First-principles data

Q: What does r²SCAN+rVV10 + transition-state theory with a kT/h prefactor give for a threefold-coordinated C atom (Si_3≡C•) near the interface of SiO2 on polar 4H-SiC faces (0.8 Å into the 4H-SiC from interface 2, the C face, (000-1), of 4H-SiC against SiO2, total charge 0, reaction: C-H + H2O → C-OH + H2) (remark: one path at one site in one model; a lower spin state wasn't relaxed; not checked against measurements)?
A: The log10 of the zero-point-corrected forward rate per second (at 125 °C) is -60.0, the log10 of the zero-point-corrected forward rate per second (at 400 °C) is -30.0, the log10 of the zero-point-corrected reverse rate per second (at 125 °C) is -34.8 and the log10 of the zero-point-corrected reverse rate per second (at 400 °C) is -15.1.

Task: estimate the r²SCAN result for interstitial P in zinc-blende GaAs (F-43m) (charge -1).
Answer: distance from P to As (the nearest As) 2.25 Å, stretching force constant between P and As (the nearest As) 11.3 eV/Å², distance from P to Ga (the nearest Ga) 2.27 Å, stretching force constant between P and Ga (the nearest Ga) 9.4 eV/Å², distance from P to Ga (the 2nd nearest Ga) 2.30 Å and stretching force constant between P and Ga (the 2nd nearest Ga) 8.6 eV/Å²

Task: estimate the HSE06 on r²SCAN+rVV10 geometries result for a CuInP2S6-type monolayer of CuYP2S6 (zero polar displacement, clamped to the polar-phase cell) (remark: not checked against measurements).
Answer: energy relative to the polar form 167.00 meV per 10-atom cell

Q: What does RPBE give for an isolated Au adatom on strained Ta(110) (in-plane ε_xx = ε_yy = −1.5%) (remark: not checked against measurements)?
A: The hopping diffusion barrier in the easiest direction is 0.342 eV.

Q: What does optB88-vdW//rev-vdW-DF2 give for HCOOH(ads) → CHOH(ads) + O(ads) on Ru(10-15) at a PhEt precoverage of 1.8 nm⁻² (1.69 nm² cell, PhEt: ethylbenzene) (remark: the same calculation in rev-vdW-DF2 missed its lab check on clean surfaces' barriers; an adsorbed state may be short-lived)?
A: The activation barrier from the adsorbed reactant is 0.74 eV.

Q: What does one-shot HSE06 on r²SCAN+rVV10 orbitals and geometries give for a free-standing (011) film of 8 cation layers cut from polar orthorhombic (Pca21) ZrO2 (polar axis c, with 1 × (OH⁻ added on the positive face and H⁺ added on the negative face) per 38 Å² cell) (remark: not checked against measurements; the bare film is only metastable)?
A: The energy change from the bare film (per pair of charges put on the faces, taking up H2O, negative if favorable) is -2.449 eV.

Q: What does r²SCAN+rVV10 on rev-vdW-DF2 geometries give for an ordered monolayer of the phosphonic acid C12H27O3P (R-PO(OH)2 → RPO3* + H2, R = dodecyl) on (111) face of bare nickel (4.81 molecules/nm², 1 per cell) (remark: this kind of calculation missed its lab check; such changes were mostly too negative)?
A: The change in work function on coating is -0.96 eV.

Q: What does r²SCAN give for V_Si near the interface of HfO2 over SiO2 on Si(110) (interface 1, SiO2 against the upper (110) face of Si, 6.5 Å into the Si, site bonded to 4 Si, Fermi level set to the Si valence-band maximum, relative to Si) (remark: one site in one model; a nearby site is lower; a lower state of another sort isn't counted; not checked against measurements)?
A: The formation energy (charge +2) is 3.83 eV, the formation energy (charge +1) is 3.49 eV and the formation energy (charge -1) is 4.04 eV.

Task: estimate the HSE06 result for an O atom (bonded to 1 Zr at 1.93 Å and 1 Hf at 1.94 Å with an angle of 126°; 2.5 Å from the defect's centre; 0.5 Å into the orthorhombic Hf0.5Zr0.5O2 from the interface) at an O vacancy (charge 0; 3.0 Å into the orthorhombic Hf0.5Zr0.5O2 from the interface) in a stack of interface model of orthorhombic Hf0.5Zr0.5O2(100) on a-SiO2 (remark: one small model of the interface; the alloy is an ordered stand-in).
Answer: intrinsic-atomic-orbital (IAO) charge of O (ground state) -0.69 e

Task: estimate the HSE06 result for Hf on Al's site next to Mg on Al's site in wurtzite AlN (P63mc) (charge +1, spin 1/2, about Cs symmetry, nucleus: Hf with 5 N at 2.01 to 2.92 Å, part of the defect, 5.03 Å from the atom with the most spin) (remark: the isotropic part lacks core polarization).
Answer: principal ¹⁷⁷Hf hyperfine value (smallest in size) 4.15 MHz, principal ¹⁷⁷Hf hyperfine value (middle in size) 4.16 MHz and principal ¹⁷⁷Hf hyperfine value (largest in size) 5.93 MHz

Q: What does HSE06-D3(BJ) on r²SCAN+rVV10 geometries give for one P atom + pristine 1L-MoS2 (1H phase, no substrate) (remark: r2SCAN+rVV10 missed the one such barrier measured; the atom probably desorbs more easily than it passes; partly strain, at r2SCAN+rVV10's lattice constant)?
A: The barrier to pass through the sheet from where it lands is 2.34 eV.

Task: estimate the rev-vdW-DF2 result for CoH(PF3)4* ⟶ CoH(PF3)3* + PF3* on Co/Si-terminated CoSi(100) with an I areal density of 3.8 atoms per nm² (cell cross-section 1.56 nm^2) (remark: this method missed its lab check on clean surfaces' barriers; the search may have missed a lower arrangement of the layer).
Answer: activation barrier from the adsorbed reactant 1.33 eV and energy of the transition state relative to the gas-phase reactant 0.62 eV

Q: What does transition-state theory on r²SCAN+rVV10 give for a lone Sb ad-atom on Mo(211) (remark: this method missed its lab check on barriers; the slab's magnetism may be an artefact; the prefactor is assumed, and may be tenfold off)?
A: The rate per path of exchange with a surface atom (25 °C) is 1.1e-17 s⁻¹, the rate per path of exchange with a surface atom (100 °C) is 8.1e-12 s⁻¹, the rate per path of exchange with a surface atom (250 °C) is 4e-05 s⁻¹ and the rate per path of exchange with a surface atom (400 °C) is 0.20 s⁻¹.

Q: What does r²SCAN give for a Ga atom (bonded to 5 O; 3.97 Å from the defect) at an O vacancy (charge +2; the missing O was bonded to 2 In and 1 Ga; nearest metals Ga at 2.4 Å, In at 2.4 Å, In at 2.4 Å, Zn at 3.0 Å and In at 3.6 Å) in amorphous In-Ga-Zn-O (In:Ga:Zn = 1:2:1) (remark: such values missed their lab check; a learned potential made the glass)?
A: The quadrupole coupling C_Q of ⁷¹Ga is -19.6 MHz and the field-gradient asymmetry η is 0.30.

Q: What does r²SCAN+rVV10 give for 2D SnTe (monolayer, SnS prototype) (uniaxial strain ε = +2% (zigzag), other in-plane axis fixed, optimized from a polar initial guess) (remark: not checked against measurements)?
A: The lattice constant along the armchair axis is 4.605 Å, the lattice constant along the zigzag axis is 4.591 Å, the thickness between its outer atomic planes is 3.01 Å, the polar displacement of the metals along the armchair axis is 0.248 Å, the in-plane 2D polarization is 228 pC/m and the effective charge of a metal atom over its polar displacement is 6.1 e.

Task: estimate the rev-vdW-DF2 with spin-orbit coupling result for 6-layer MoS2 with AbA BcB CaC AbA CaC BcB stacking (stacking sequence read from the bottom up, capital letters denote anions) (remark: not checked against measurements).
Answer: share of the conduction band minimum on layer 5 from the bottom 5 % and share of the conduction band minimum on layer 6 from the bottom 2 %

Task: estimate the r²SCAN result for an O atom (bonded to 3 Ga; 2.52 Å from the defect) at interstitial H (charge -1; as H on metal; nearest metals Ga at 1.6 Å, Ga at 2.3 Å, Ga at 3.0 Å, Ga at 3.1 Å and Ga at 3.2 Å) in Ga2O3 with an amorphous structure (remark: such values missed their lab check; a learned potential made the glass; usually not the lowest form at this charge).
Answer: quadrupole coupling C_Q of ¹⁷O 6.21 MHz and field-gradient asymmetry η 0.28

Task: estimate the PBEsol ΔSCF on r²SCAN+rVV10 geometries result for an F atom (bonded to Si of the surface) of reacted PF5 (split into F4HOP (with OH from the slab, with no bond to the surface) and F (on Si)) on hydroxylated α-cristobalite SiO2(101) (single silanols, 4.9 OH/nm²) (adsorption density 0.61 nm⁻²) (remark: not checked against measurements; other products may be lower).
Answer: core-level F 1s binding-energy shift (relative to F bonded to P in gaseous PF5, a mean over 5 such atoms) -2.41 eV

Task: estimate the harmonic transition-state theory on r²SCAN+rVV10//rev-vdW-DF2 result for the reaction Rh(EtCp)(cod)* → Rh(cyclo[CCH2CH2CHCHCH2CH2CH])(EtCp)* + H* on Rh(211) (cod: 1,5-cyclooctadiene) (remark: the same calculation in rev-vdW-DF2 missed its lab check on barriers; an adsorbate's ring lies on the surface, and has nearly left its metal; the slab's lower magnetic state isn't used).
Answer: log10 of the forward rate constant in s⁻¹ (200 °C) 9.1, log10 of the forward rate constant in s⁻¹ (300 °C) 9.8, log10 of the forward rate constant in s⁻¹ (400 °C) 10.3 and log10 of the backward rate constant in s⁻¹ (300 °C, per site at unit coverages) 4.7

Task: estimate the r²SCAN result for the (C_Si–C_Si) defect complex in beta-SiC (3C polytype, charge +1, Cs symmetry, atom: the defect's C with the longer distance to its nearest C, with 4 C as neighbours).
Answer: on-site force constant (stiffest axis, with all other atoms held) 26.5 eV/Å², on-site force constant (middle axis, with all other atoms held) 21.2 eV/Å² and on-site force constant (softest axis, with all other atoms held) 17.3 eV/Å²

Task: estimate the r²SCAN+rVV10//rev-vdW-DF2 result for OC(O)CCO* → CC(O)O* + CO* on Ir(100) (remark: the same calculation in rev-vdW-DF2 missed its lab check).
Answer: activation barrier from the adsorbed reactant 0.42 eV

Q: What does r²SCAN give for a Zn atom (bonded to 4 O; to 5 O without the defect; 2.44 Å from the defect) at interstitial H (charge +1; as a hydroxyl; nearest metals Zn at 2.4 Å, Zn at 2.5 Å, Zn at 2.5 Å, Zn at 2.6 Å and Zn at 2.6 Å) in amorphous indium zinc oxide with an atomic In:Zn ratio of 1:5 (remark: not checked against measurements; a learned potential made the glass; includes a lasting rearrangement of the glass; without the cell's charged background, about 0.2 eV higher per unit of positive charge; with the core hole its sign may differ)?
A: The initial-state Zn 1s binding-energy shift (relative to its element's mean in the defect-free film) is -0.37 eV and the initial-state Zn 1s binding-energy shift (relative to the same atom without the defect) is 0.14 eV.

Q: What does r²SCAN give for an O atom (bonded to 3 In and 1 Zn; 2.07 Å from the defect) at interstitial H (charge -1; as a hydroxyl; nearest metals Ga at 2.2 Å, Zn at 2.3 Å, In at 2.4 Å, In at 3.0 Å and In at 3.0 Å) in amorphous In-Ga-Zn-O (In:Ga:Zn = 2:1:1) (remark: not checked against measurements; a learned potential made the glass; it may ionize in a larger cell; metals trap two of the electrons, and in HSE06 such forms are almost never as stable as charge +1; without the cell's charged background, about 0.2 eV higher per unit of positive charge; with the core hole its sign may differ)?
A: The initial-state O 1s binding-energy shift (relative to its element's mean in the defect-free film) is -0.22 eV and the initial-state O 1s binding-energy shift (relative to the same atom without the defect) is 0.16 eV.

Q: What does PBEsol on HSE06 geometries give for a Si dangling bond (backed by three O) (charge 0; spin moment 1 μB; 6.1 Å into the amorphous SiO2 from the interface; nearest its centre are Si at 0.0 Å, O at 1.6 Å and O at 1.6 Å) in a stack of nitrided SiO2 on Si0.75Ge0.25(110) pseudomorphically strained to Si (remark: atoms' shifts narrowly missed their lab check; one small model of the interface)?
A: The initial-state O 1s binding-energy shift caused by the defect (mean over 2 atoms 3.6 Å from the defect's centre) is 0.01 eV, the initial-state O 1s binding-energy shift caused by the defect (mean over 2 atoms 3.7 Å from the defect's centre) is 0.01 eV, the initial-state Si 2p binding-energy shift caused by the defect (one atom 3.8 Å from the defect's centre) is 0.01 eV and the initial-state O 1s binding-energy shift caused by the defect (mean over 2 atoms 3.9 Å from the defect's centre) is 0.01 eV.

Q: What does RPBE+D4 give for Co at the coincidence interface of Ir(111) with two sheets of graphene (one solute atom in 0.83 nm², cells matched 13:16 at the surfaces, in-plane twist 13.9°, graphene strains -0.5% and -0.5%) (remark: the same calculation in r2SCAN missed its lab check; an idealized interface, with no sites tried inside the graphene)?
A: The Rice-Wang change in the work of separation per solute atom (negative if embrittling) (solute on the Ir fracture surface) is -0.02 eV.

Task: estimate the r²SCAN ΔSCF on r²SCAN+rVV10 geometries result for a surface O atom (bonded to 2 Hf, and to Sn of the adsorbate; 0.1 Å below the adsorbate-free surface's top heavy atom) beside reacted Sn(NMe2)4 (turned into C8H25N4Sn (with H from the slab, on Hf and O)) on (001)-oriented monoclinic HfO2 after surface hydroxylation (7.6 × 10¹⁴ OH/cm² in bridging sites) (adsorption density 0.95 nm⁻²) (remark: its lab check passed, but had no case like this; other products may be lower).
Answer: core-level O 1s binding energy (from the vacuum level of the adsorbate-free surface, calibrated to one measured line) 535.15 eV, core-level O 1s binding-energy shift (relative to the substrate's own line) -0.15 eV, initial-state part of the O 1s shift (relative to the substrate's own line) -0.14 eV and final-state (screening) part of the O 1s shift (relative to the substrate's own line) -0.01 eV

Task: estimate the PBEsol result for a lone P ad-atom on Cu(110) (remark: not checked against measurements).
Answer: adsorption energy from the free atom (negative if bound) -5.251 eV

Q: What does harmonic transition-state theory on RPBE//rev-vdW-DF2 give for the reaction CHNH* → CH* + NH* on Al-terminated Ni2Al3(10-11)?
A: The log10 of the forward rate constant in s⁻¹ (200 °C) is -0.6, the log10 of the forward rate constant in s⁻¹ (300 °C) is 1.9, the log10 of the forward rate constant in s⁻¹ (400 °C) is 3.7 and the log10 of the backward rate constant in s⁻¹ (300 °C, per site at unit coverages) is -10.4.

Task: estimate the RPBE result for CoAl (No. 221) (under [110] uniaxial compressive stress).
Answer: true compressive stress (at 0.8% compressive strain) 2.19 GPa, true compressive stress (at 2% compressive strain) 5.47 GPa, true compressive stress (at 4% compressive strain) 10.9 GPa, true compressive stress (at 6% compressive strain) 16.1 GPa, true compressive stress (at 8% compressive strain) 20.6 GPa and true compressive stress (at 10% compressive strain) 23.8 GPa

Task: estimate the harmonic transition-state theory on r²SCAN+rVV10//rev-vdW-DF2 result for the surface step SiI3N(C(CH3)(NCH3))(CH3)* → Me-amd* + SiI3* on the Ni/Si-terminated NiSi(010) surface (axes b < a < c) (Me-amd: N,N'-dimethylacetamidinate) (remark: the same calculation in rev-vdW-DF2 missed its lab check on barriers; an adsorbate has partly split; the path may rise further; only an estimate, as no saddle converged; further bonds break past the saddle).
Answer: log10 of the backward rate constant in s⁻¹ (300 °C, per site at unit coverages) -8.8

Q: What does optB86b-vdW on r²SCAN geometries give for Cd diffusing by the vacancy mechanism in VN (No. 187) (substituting for N, as a complex with a vacant N site) (remark: the same calculation in r2SCAN missed its lab check; a structure wasn't relaxed in its final electronic state; an upper bound)?
A: The activation energy of diffusion at a fixed vacancy concentration is 2.20 eV.

Task: estimate the HSE06-D3(BJ)//r²SCAN+rVV10 result for the etch step *Al + *OH + HF(g) → *Al-F + H2O(g) (HF turning OH into H2O; once the site has reacted with 1 HF) on pristine α-Al2O3(1-102) (supercell cross-section 1.22 nm²) (remark: not checked against measurements; other bonds change too).
Answer: reaction energy (from the separated reactants to the separated products, at the best site found) 0.13 eV